DFT results

1. Rb2Bi2S3F2 (space group C2/m, monoclinic): r²SCAN+rVV10 electrons per atom (filled shells, Rb 4p) 6.0, band centre from the valence band top (filled shells, Rb 4p) -10.03 eV, electrons per atom (filled shells, Bi 6s) 1.9, band centre from the valence band top (filled shells, Bi 6s) -9.58 eV, electrons per atom (filled shells, Bi 6p) 1.7, band centre from the valence band top (filled shells, Bi 6p) -3.51 eV
2. Se2S (space group C2, monoclinic): r²SCAN+rVV10 electrons per atom (filled shells, Se 4p) 4.0, band centre from the valence band top (filled shells, Se 4p) -3.29 eV, electrons per atom (filled shells, S 3p) 4.2, band centre from the valence band top (filled shells, S 3p) -3.60 eV
3. Mo4Cr5 (space group I4/mmm, tetragonal): r²SCAN electrons per atom (filled shells, Mo 4d) 5.2, band centre from the Fermi level (filled shells, Mo 4d) -2.85 eV, electrons per atom (filled shells, Cr 3d) 5.0, band centre from the Fermi level (filled shells, Cr 3d) -2.37 eV
4. Sc3Ga4Ge2 (space group P-62m, hexagonal): r²SCAN electrons per atom (filled shells, Sc 3d) 2.0, band centre from the Fermi level (filled shells, Sc 3d) -2.09 eV, electrons per atom (filled shells, Ga 4s) 1.1, band centre from the Fermi level (filled shells, Ga 4s) -7.08 eV, electrons per atom (filled shells, Ga 4p) 2.2, band centre from the Fermi level (filled shells, Ga 4p) -4.25 eV
5. ZrTi3C2S2 (space group P3m1): r²SCAN electrons per atom (filled shells, Zr 4d) 3.0, electrons per atom (filled shells, Ti 3d) 2.8, band centre from the Fermi level (filled shells, Ti 3d) -3.14 eV, electrons per atom (filled shells, C 2p) 3.4, band centre from the Fermi level (filled shells, C 2p) -3.59 eV, electrons per atom (filled shells, S 3p) 4.6
6. Ba2SrGe2 (space group C2/c, monoclinic): r²SCAN electrons per atom (filled shells, Ba 5p) 6.0, band centre from the Fermi level (filled shells, Ba 5p) -14.15 eV, electrons per atom (filled shells, Ge 4s) 1.7, band centre from the Fermi level (filled shells, Ge 4s) -7.56 eV, electrons per atom (filled shells, Ge 4p) 3.9, band centre from the Fermi level (filled shells, Ge 4p) -1.34 eV
7. In2WO6 (space group P212121): r²SCAN electrons per atom (filled shells, O 2p) 4.9, band centre from the valence band top (filled shells, O 2p) -2.13 eV
8. CsAgAlF6 (space group Pnma, orthorhombic): r²SCAN electrons per atom (filled shells, Cs 5p) 5.9, band centre from the valence band top (filled shells, Cs 5p) -5.34 eV, electrons per atom (filled shells, Ag 4d) 9.3, band centre from the valence band top (filled shells, Ag 4d) -2.23 eV, electrons per atom (filled shells, Al 3p) 0.5, band centre from the valence band top (filled shells, Al 3p) -4.43 eV
9. ScMg4 (space group I4/mmm): r²SCAN electrons per atom (filled shells, Sc 3d) 2.1, band centre from the Fermi level (filled shells, Sc 3d) -0.85 eV
10. C10H12CuN4O6 (space group P-1, triclinic): r²SCAN+rVV10 electrons per atom (filled shells, Cu 3d) 9.3, band centre from the valence band top (filled shells, Cu 3d) -2.03 eV, electrons per atom (filled shells, C 2p) 2.4, band centre from the valence band top (filled shells, C 2p) -5.40 eV, electrons per atom (filled shells, O 2p) 4.8, band centre from the valence band top (filled shells, O 2p) -3.88 eV
11. Rh4Zn2GaSi (space group P4/mmm, tetragonal): r²SCAN electrons per atom (filled shells, Ga 4p) 2.4, band centre from the Fermi level (filled shells, Ga 4p) -4.42 eV, electrons per atom (filled shells, Si 3p) 2.8, band centre from the Fermi level (filled shells, Si 3p) -5.01 eV
12. Pd12Cu6Ga (space group R-3, rhombohedral): r²SCAN electrons per atom (filled shells, Pd 4d) 9.4, band centre from the Fermi level (filled shells, Pd 4d) -2.65 eV, electrons per atom (filled shells, Cu 3d) 9.8, band centre from the Fermi level (filled shells, Cu 3d) -2.12 eV, electrons per atom (filled shells, Ga 4s) 1.1, band centre from the Fermi level (filled shells, Ga 4s) -7.12 eV
13. YSc2NiCu2Al3 (space group Amm2): r²SCAN electrons per atom (filled shells, Cu 3d) 9.7, band centre from the Fermi level (filled shells, Cu 3d) -3.44 eV, electrons per atom (filled shells, Al 3p) 2.6, band centre from the Fermi level (filled shells, Al 3p) -2.68 eV
14. Y6Te3Se2 (space group R-3m, rhombohedral): r²SCAN+rVV10 electrons per atom (filled shells, Y 4d) 2.2, band centre from the Fermi level (filled shells, Y 4d) -2.97 eV, electrons per atom (filled shells, Te 5s) 1.6, band centre from the Fermi level (filled shells, Te 5s) -12.95 eV, electrons per atom (filled shells, Te 5p) 4.5, band centre from the Fermi level (filled shells, Te 5p) -4.63 eV
15. K2AgAlAs2 (space group Ibam): r²SCAN+rVV10 electrons per atom (filled shells, K 3p) 6.0, band centre from the valence band top (filled shells, K 3p) -14.76 eV, electrons per atom (filled shells, Ag 4d) 9.9, band centre from the valence band top (filled shells, Ag 4d) -4.17 eV, electrons per atom (filled shells, Al 3p) 1.9, electrons per atom (filled shells, As 4s) 1.6
16. FrYCdS3 (space group Cmcm, orthorhombic): r²SCAN+rVV10 electrons per atom (filled shells, Y 4d) 1.8, electrons per atom (filled shells, Cd 4d) 10, band centre from the valence band top (filled shells, Cd 4d) -7.70 eV, electrons per atom (filled shells, S 3p) 5.0, band centre from the valence band top (filled shells, S 3p) -1.51 eV
17. Y2Rh2Ga (space group C2/c, monoclinic): r²SCAN electrons per atom (filled shells, Y 4d) 1.9, band centre from the Fermi level (filled shells, Y 4d) -2.41 eV, electrons per atom (filled shells, Rh 4d) 8.4, band centre from the Fermi level (filled shells, Rh 4d) -2.50 eV, electrons per atom (filled shells, Ga 4s) 1.2, band centre from the Fermi level (filled shells, Ga 4s) -6.93 eV
18. orthorhombic CsH2AsO4: r²SCAN electrons per atom (filled shells, As 4p) 1.2, band centre from the valence band top (filled shells, As 4p) -4.23 eV, electrons per atom (filled shells, O 2p) 5.0, band centre from the valence band top (filled shells, O 2p) -2.05 eV
19. RbY(NH2)4 (space group C2/c, monoclinic): r²SCAN electrons per atom (filled shells, H 1s) 0.4, band centre from the valence band top (filled shells, H 1s) -5.53 eV
20. α-RuP4 (space group P2_1/c, monoclinic): r²SCAN electrons per atom (filled shells, Ru 4d) 7.4, band centre from the valence band top (filled shells, Ru 4d) -2.37 eV, electrons per atom (filled shells, P 3p) 3.3, band centre from the valence band top (filled shells, P 3p) -4.61 eV
21. La3RuC4 (space group C2/m, monoclinic): r²SCAN electrons per atom (filled shells, La 5d) 1.9, band centre from the Fermi level (filled shells, La 5d) -2.63 eV, electrons per atom (filled shells, La 4f) 0.2, band centre from the Fermi level (filled shells, La 4f) -2.03 eV, electrons per atom (filled shells, Ru 4d) 7.2, band centre from the Fermi level (filled shells, Ru 4d) -2.17 eV
22. ZnSc2(SeO3)4 (space group Pc, monoclinic): r²SCAN electrons per atom (filled shells, Zn 3d) 9.9, band centre from the valence band top (filled shells, Zn 3d) -4.58 eV, electrons per atom (filled shells, Sc 3d) 1.2, band centre from the valence band top (filled shells, Sc 3d) -3.14 eV, electrons per atom (filled shells, Se 4p) 2.1, band centre from the valence band top (filled shells, Se 4p) -4.73 eV
23. In2VO5 (space group Pna2_1, orthorhombic): r²SCAN+U electrons per atom (filled shells, O 2p) 4.9, band centre from the valence band top (filled shells, O 2p) -4.02 eV
24. La8GaAl2 (space group C2/m, monoclinic): r²SCAN electrons per atom (filled shells, La 5d) 2.3, band centre from the Fermi level (filled shells, La 5d) -1.19 eV, electrons per atom (filled shells, La 4f) 0.1, band centre from the Fermi level (filled shells, La 4f) -0.82 eV, electrons per atom (filled shells, Ga 4s) 1.2, band centre from the Fermi level (filled shells, Ga 4s) -5.96 eV
25. Y3Mg3Ir2Pd (space group P-62m, hexagonal): r²SCAN electrons per atom (filled shells, Y 4d) 2.2, band centre from the Fermi level (filled shells, Y 4d) -2.47 eV, electrons per atom (filled shells, Ir 5d) 8.4, band centre from the Fermi level (filled shells, Ir 5d) -2.44 eV, electrons per atom (filled shells, Pd 4d) 9.6, band centre from the Fermi level (filled shells, Pd 4d) -3.56 eV
26. C12H24AgI3S6 (space group C2/m, monoclinic): r²SCAN+rVV10 electrons per atom (filled shells, Ag 4d) 9.9, band centre from the valence band top (filled shells, Ag 4d) -2.81 eV, electrons per atom (filled shells, C 2p) 3.2, electrons per atom (filled shells, H 1s) 0.6, band centre from the valence band top (filled shells, H 1s) -6.38 eV, electrons per atom (filled shells, S 3p) 4.1
27. Rb3Pb2US6 (space group C2/m, monoclinic): r²SCAN+rVV10 electrons per atom (filled shells, U 5f) 2.8, band centre from the valence band top (filled shells, U 5f) -0.76 eV, electrons per atom (filled shells, S 3p) 4.7, band centre from the valence band top (filled shells, S 3p) -1.81 eV
28. C11H11ClN2O (space group P2_1, monoclinic): r²SCAN+rVV10 electrons per atom (filled shells, C 2p) 2.7, band centre from the valence band top (filled shells, C 2p) -5.42 eV, electrons per atom (filled shells, H 1s) 0.7, band centre from the valence band top (filled shells, H 1s) -6.47 eV, electrons per atom (filled shells, O 2p) 4.7, band centre from the valence band top (filled shells, O 2p) -3.09 eV
29. wurtzite-stannite Cu2CdGeS4 (space group Pmn21): r²SCAN electrons per atom (filled shells, Ge 4p) 2.2, electrons per atom (filled shells, S 3p) 4.8, band centre from the valence band top (filled shells, S 3p) -4.11 eV
30. BaAsN (space group C2/m, monoclinic): r²SCAN+rVV10 electrons per atom (filled shells, N 2p) 3.1, band centre from the Fermi level (filled shells, N 2p) -8.28 eV
31. Ce4UO10 (space group I4/m, tetragonal): r²SCAN+U electrons per atom (filled shells, Ce 5d) 1.3, band centre from the Fermi level (filled shells, Ce 5d) -4.81 eV, electrons per atom (filled shells, Ce 4f) 0.9, band centre from the Fermi level (filled shells, Ce 4f) -2.48 eV, electrons per atom (filled shells, U 6d) 1.5, band centre from the Fermi level (filled shells, U 6d) -5.26 eV
32. Y3Cu2In3 (space group P-62m, hexagonal): r²SCAN electrons per atom (filled shells, Y 4d) 2.1, band centre from the Fermi level (filled shells, Y 4d) -2.04 eV, electrons per atom (filled shells, Cu 3d) 9.7, band centre from the Fermi level (filled shells, Cu 3d) -3.33 eV, electrons per atom (filled shells, In 5s) 1.1, band centre from the Fermi level (filled shells, In 5s) -5.77 eV